Computed values

Within HSE, an O atom (bonded to 1 Si at 1.59 Å and 1 Hf at 2.03 Å with an angle of 119°; 2.6 Å from the defect's centre; 1.1 Å into the amorphous SiO2 from the interface) at an O vacancy with added N (charge +1; 0.6 Å into the orthorhombic Hf0.5Zr0.5O2 from the interface) in a stack of o-Hf0.5Zr0.5O2(100)/a-SiO2 heterostructure (remark: one small model of the interface; the alloy is an ordered stand-in; includes a wider rearrangement of the stack) is found to have an IAO-derived net atomic charge q(O) in the ground state of -0.86 e.

Within HSE, an O atom (bonded to 1 N at 1.26 Å and 1 Zn at 1.96 Å with an angle of 110°; bonded to the added N; 0.5 Å into the amorphous InGa3Zn2O8 from the interface) at an O vacancy with added N (charge +4; spin moment 1 μB; 0.3 Å into the amorphous HfO2 from the interface) in a stack of amorphous HfO2 on amorphous InGa3Zn2O8 (remark: one small model of the interface; includes a wider rearrangement of the stack; atoms move off their sites) is found to have an IAO-derived net atomic charge q(O) in the ground state of -0.50 e.

Within HSE, an O atom (bonded to 2 Si at 1.67 to 1.71 Å and 1 Hf at 2.79 Å; 5.0 Å from the defect's centre; 1.1 Å into the amorphous SiO2 from the interface) at an O vacancy (charge +2; 2.5 Å into the monoclinic HfO2 from the interface) in a stack of interface model of monoclinic HfO2(001) on a-SiO2 (remark: one small model of the interface) is found to have an IAO-derived net atomic charge q(O) in the ground state of -0.92 e.

An O atom (bonded to 2 Al at 1.80 to 1.81 Å and 1 In at 2.25 Å; 2.3 Å from the defect's centre; 1.1 Å into the amorphous Al2O3 from the interface) at an In dangling bond (backed by two P and one O) (charge +1; 0.6 Å into the InP from the interface) in a stack of Al2O3 on InP(001) (In-term.) was studied in HSE (remark: one small model of the interface; the defect has rebonded away from its first site), where its IAO-derived net atomic charge q(O) in the ground state equals -0.87 e.